First-principles data

We ran r2SCAN on LaY5P2As4 [C2/m] and found that its average distance d_avg from La to the 6 nearest atoms is 2.986 Å and its average distance d_avg from Y to the 6 nearest atoms is 2.909 Å.